Simulation summary

formula	space group	system	functional	remark	highest zone-center phonon [cm-1]
hexagonal CuIn	P6_3/mmc, hexagonal	uniaxial [1-100] strain of +3%, laterally clamped	r2SCAN	without LO-TO splitting	232